Simulation summary

## Sb2F7 (P21/m)
r2SCAN+rVV10 results
density: 4.70 g/cm³
formation energy with respect to competing phases: -11 meV per atom
atomisation energy per atom: 3.83 eV/atom